Computed values

Q: What does r²SCAN+rVV10 give for P42/mnm V8N(100) on Pnma LaAsTe(001) (remark: this method failed a lab check: work of separation)?
A: The W_sep is 2.75 J/m2.

Q: What does r²SCAN give for a film of ScGa2 on Si(100)?
A: The interfacial energy σ is 0.70 J/m2.

Task: estimate the dielectric-dependent PBE0 result for the a-Al0.9Mg0.1O1.45/Ge heterojunction (remark: a learned potential made the glass; this method failed its lab check).
Answer: computed Eg of the dielectric 7.085 eV

Task: estimate the r²SCAN+rVV10 result for the MgF2(101) [P42/mnm]/MoO2(100) [P42/mnm] interface (remark: this method missed its lab check).
Answer: cross-plane DC dielectric constant of the film 4.81